HSE predicts that a fluorine–silicon defect pair (F_{O}–Si_{Hf}) in HfO4Zr (Pc) (an ordered alloy, in its lowest form at each charge) (remark: not checked against measurements) has a V_rel (q = -1, EF = VBM) of 7.6 Å³, a V_rel (q = -1, EF = CBM) of 5.8 Å³, a formation energy shift per percent of tensile biaxial (001) strain, q = -1, at EF = EV of -234 meV/% and a dE_f/dε (uniaxial stress ∥ [100], tensile ε > 0, q = -1, EF = E_VBM) of -63 meV/%. r²SCAN gives a pair made of a vanadium substitutional and a lattice vacancy in Mo (Im-3m) (in the lowest form on its migration path) (remark: a rival form or path lies close; the same calculation in PBEsol missed its lab check) a relaxation volume ΔV_rel of -7.9 Å³. HSE predicts that a phosphorus–oxygen defect pair (P_{Ge}–O_{i}) in zincblende GeSi (F-43m) (an ordered alloy, in its lowest form at each charge) (remark: not checked against measurements) has a V_rel (q = -1, EF = VBM) of -0.8 Å³, a V_rel (q = -1, EF = CBM) of 2.0 Å³, a biaxial strain coefficient of the defect formation energy ((001) plane, tensile positive), lowest value over all orientations, charge state -1, Fermi energy at the valence-band edge of -14 meV/%, a maximum dE_f/dε over defect orientations for biaxial tensile strain in the (001) plane, q = -1, EF at the VBM of 44 meV/%, a dE_f/dε for uniaxial stress ∥ [110] (ε > 0 in tension, q = -1, EF = E_VBM, min. over orientations) of -7 meV/% and a max ∂E_form/∂ε for [110] uniaxial stress, tension positive, maximum taken over orientations, charge state q = -1, εF = VBM of 37 meV/%. HSE predicts that a fluorine–vacancy defect pair (F_{O}–V_{Ge}) in rutile GeO2 (P42/mnm) (in its lowest form at each charge) (remark: not checked against measurements) has a V_rel (q = -3, EF = VBM) of 8.3 Å³, a V_rel (q = -3, EF = CBM) of -17.0 Å³, a formation energy shift per percent of tensile biaxial (001) strain, q = -3, at EF = EV of -240 meV/% and a dE_f/dε (uniaxial stress ∥ [100], tensile ε > 0, q = -3, EF = E_VBM) of -66 meV/%. r²SCAN predicts that a fluorine–vacancy defect pair (F_{O}–V_{O}) in rutile O2Sn (in the lowest form on its migration path) (remark: the pair may not be bound; a rival form or path lies close; not checked against measurements) has a V_rel (q = +3, EF = VBM) of 2.1 Å³ and a V_rel (q = +3, EF = CBM) of 27.8 Å³. DD-r2SCAN predicts that an oxygen–oxygen defect pair (O_{i}–O_{i}) in 4H-CSi (in its lowest form at each charge) (remark: not checked against measurements) has a V_rel (q = -2, EF = VBM) of 17.4 Å³, a V_rel (q = -2, EF = CBM) of 16.4 Å³, a formation energy shift per percent of tensile biaxial (001) strain, q = -2, at EF = EV of -491 meV/%, a dE_f/dε for uniaxial stress ∥ [100] (ε > 0 in tension, q = -2, EF = E_VBM, min. over orientations) of -259 meV/% and a max ∂E_form/∂ε for [100] uniaxial stress, tension positive, maximum taken over orientations, charge state q = -2, εF = VBM of -70 meV/%. HSE predicts that a silicon–oxygen defect pair (Si_{La}–O_{i}) in A-type La2O3 (in its lowest form at each charge) (remark: not checked against measurements) has a V_rel (q = +2, EF = VBM) of 10.4 Å³ and a V_rel (q = +2, EF = CBM) of 12.0 Å³. r²SCAN gives a hydrogen–nitrogen defect pair (H_{i}–N_{i}) in wurtzite AlN (in its lowest form at each charge) (remark: not checked against measurements) an Ω_rel at q = 0 of 12.0 Å³, a biaxial strain coefficient of the formation energy, (001) plane, tensile strain positive, charge state q = 0 of -170 meV/%, a rate of change of the formation energy with uniaxial-stress tensile strain along [100], q = 0, lowest value over orientations of -86 meV/% and a strain sensitivity of the defect formation energy under [100] uniaxial tensile stress, signed maximum over orientations (q = 0) of -18 meV/%. r²SCAN predicts that a calcium interstitial (Ca_{i}) in Al2Ca (Fd-3m) (having pushed one Al off its site) has a relaxation volume in a 192-site supercell of 52.2 Å³ and a shortest defect–Al distance of 2.99 Å. r²SCAN predicts that interstitial Ag in alpha-quartz SiO2 (P3221) (in its lowest form at each charge) (remark: a doubtful state; not checked against measurements) has a V_rel (q = -1, EF = VBM) of 44.8 Å³, a V_rel (q = -1, EF = CBM) of 29.9 Å³, a formation energy shift per percent of tensile biaxial (001) strain, q = -1, at EF = EV of -190 meV/%, a dE_f/dε for uniaxial stress ∥ [100] (ε > 0 in tension, q = -1, EF = E_VBM, min. over orientations) of -115 meV/% and a max ∂E_form/∂ε for [100] uniaxial stress, tension positive, maximum taken over orientations, charge state q = -1, εF = VBM of -21 meV/%. r²SCAN predicts that a molybdenum substitutional (Mo_{Ru}) in hexagonal close-packed Ru (remark: the same calculation in PBEsol missed its lab check) has a relaxation volume ΔV_rel of 1.9 Å³, a biaxial strain coefficient of the formation energy, (001) plane, tensile strain positive of -52 meV/% and a dE_f/dε (uniaxial stress ∥ [100], tensile ε > 0) of -19 meV/%. HSE gives a lattice vacancy (V_{Ge}) in alpha-Ge (in its lowest form at each charge) (remark: the spin is unsure) a V_rel (q = -1, EF = VBM) of -16.0 Å³, a V_rel (q = -1, EF = CBM) of -24.1 Å³, a formation energy shift per percent of tensile biaxial (001) strain, q = -1, at EF = EV of 94 meV/% and a dE_f/dε (uniaxial stress ∥ [110], tensile ε > 0, q = -1, EF = E_VBM) of 46 meV/%. r²SCAN gives an interstitial carbon atom (C_{i}) in AlZr (Cmcm) a relaxation volume in a 192-site supercell of 2.8 Å³ and a shortest defect–Al distance of 2.09 Å. DD-r2SCAN predicts that interstitial H in zinc-blende GaAs (F-43m) (in its lowest form at each charge) has a V_rel (q = +1, EF = VBM) of 12.9 Å³, a V_rel (q = +1, EF = CBM) of 31.1 Å³, a formation energy shift per percent of tensile biaxial (001) strain, q = +1, at EF = EV of -69 meV/%, a dE_f/dε for uniaxial stress ∥ [110] (ε > 0 in tension, q = +1, EF = E_VBM, min. over orientations) of -47 meV/% and a max ∂E_form/∂ε for [110] uniaxial stress, tension positive, maximum taken over orientations, charge state q = +1, εF = VBM of -21 meV/%. r2SCAN (VASP) predicts that sulfur replacing silver at the intrinsic stacking fault on the (111) plane in Ag (Fm-3m) has a relaxation volume Ω_rel in the bulk-like region distant from the fault of 1.7 Å³. RPBE gives a sulfur–vacancy defect pair (S_{N}–V_{N}) in delta-NTi (in the lowest form on its migration path) (remark: a rival form or path lies close; not checked against measurements) a relaxation volume ΔV_rel of 11.4 Å³. DD-r2SCAN gives a technetium substitutional on indium (Tc_{In}) in c-In2O3 (in its lowest form at each charge) (remark: not checked against measurements) a V_rel (q = +2, EF = VBM) of -3.7 Å³ and a V_rel (q = +2, EF = CBM) of 7.7 Å³. r²SCAN gives an interstitial nitrogen atom (N_{i}) in W (Im-3m) (most stable site, N next to 6 W) (remark: rough, from a coarse k-mesh) a relaxation volume ΔV_rel of 7.5 Å³. DD-r2SCAN gives a copper–lithium defect pair (Cu_{Zn}–Li_{Zn}) in wurtzite OZn (in its lowest form at each charge) (remark: not checked against measurements) an Ω_rel at q = 0 of -3.5 Å³, a biaxial strain coefficient of the formation energy, (001) plane, tensile strain positive, charge state q = 0 of 22 meV/%, a rate of change of the formation energy with uniaxial-stress tensile strain along [100], q = 0, lowest value over orientations of -2 meV/% and a strain sensitivity of the defect formation energy under [100] uniaxial tensile stress, signed maximum over orientations (q = 0) of 21 meV/%. DD-r2SCAN predicts that an interstitial hydrogen atom (H_{i}) in wurtzite BeO (in its lowest form at each charge) (remark: not checked against measurements) has a V_rel (q = -1, EF = VBM) of 6.6 Å³, a V_rel (q = -1, EF = CBM) of -1.6 Å³, a formation energy shift per percent of tensile biaxial (001) strain, q = -1, at EF = EV of -174 meV/% and a dE_f/dε (uniaxial stress ∥ [100], tensile ε > 0, q = -1, EF = E_VBM) of -66 meV/%. HSE gives a vacancy–vacancy defect pair (V_{Hf}–V_{O}) in HfO2 (Pca21) (in its lowest form at each charge) (remark: not checked against measurements) a V_rel (q = -3, EF = VBM) of 7.1 Å³ and a V_rel (q = -3, EF = CBM) of 2.9 Å³. RPBE predicts that an oxygen substitutional on nitrogen (O_{N}) in cubic NZr (remark: not checked against measurements) has a relaxation volume ΔV_rel of 0.7 Å³, a biaxial strain coefficient of the formation energy, (001) plane, tensile strain positive of -16 meV/% and a dE_f/dε (uniaxial stress ∥ [100], tensile ε > 0) of -6 meV/%. GGA-PBEsol gives an interstitial fluorine atom (F_{i}) in α-Al2O3 (in the lowest form on its migration path) (remark: a rival form or path lies close; not checked against measurements) a V_rel (q = +1, EF = VBM) of 11.9 Å³ and a V_rel (q = +1, EF = CBM) of 20.1 Å³. GGA-PBEsol predicts that a silver substitutional on cobalt (Ag_{Co}) in CaF2-type CoSi2 (remark: not checked against measurements) has a relaxation volume ΔV_rel of 11.4 Å³, a biaxial strain coefficient of the formation energy, (001) plane, tensile strain positive of -108 meV/% and a dE_f/dε (uniaxial stress ∥ [100], tensile ε > 0) of -33 meV/%.